Simulation summary

| Crystal | Symmetry | Functional | net magnetic moment μ [μB per atom] |
|---|---|---|---|
| ZrFePb2O6 (zirconium iron lead oxide) | Fm-3m | r²SCAN | 0.27 |